DFT results

formula & space group & case & functional & calculated smallest direct gap [eV] \\
\hline
TlAuI6 & C2/m & (110) surface, 12.9 Å film & vdW-DF2 & 1.132 \\
Cd3S2Te & Fdd2 & (010) surface, 6.4 Å film & HSE06 & 2.590 \\
In2AlPSb2 & #119 & (100) surface plane, slab thickness = 8.8 Å & HSE06 & 1.403 \\
B2NP & #26 & (110) surface plane, slab thickness = 5.0 Å & SCAN & 2.687 \\
Na6AsBi & #187 & - & HISS & 0.571 \\
Pb3TeO4I2 & Amm2 & (010) surface, 8.6 Å film & HSE06 & 1.985 \\
NiSiSe & - & (100) film, about 8 Å thick & MGGAC & 0.213 \\
HfZr4Se10 & C2/m & sheet, 2 layers & HSE06+D3 & 1.188 \\